First-principles data

Q: What does r2SCAN give for Hf$_{13}$S$_{24}$ [P$\bar{1}$]?
A: The C$_{24}$ is 21.1 GPa, the C$_{25}$ is -3.7 GPa, the C$_{26}$ is -21.1 GPa, the C$_{34}$ is 17.8 GPa, the C$_{35}$ is 25.4 GPa and the C$_{36}$ is 3.2 GPa.